DFT results

formula, system, method, remark, bond length Al-F [Å], shortest bond length Al-O [Å], longest bond length Al-O [Å], bond length Al-N (to the adsorbate) [Å]
a-Al2O3 (7.2 F/nm²), "surface Al atom (bonded to F and 4 O, and to N of the adsorbate; 1.7 Å below the adsorbate-free surface's top heavy atom) beside intact adsorbed NH3, surface coverage 0.90 nm⁻²", r²SCAN+rVV10, "one small patch, and a learned potential made the glass; the surface is metastable, as it has a lower form; a bond of the surface opens", 1.83, 1.84, 2.17, 2.00